Simulation summary

PdNiSi2 (P4mm) by SevenNet-0 (machine-learned potential) → volume 13.1 Å³/atom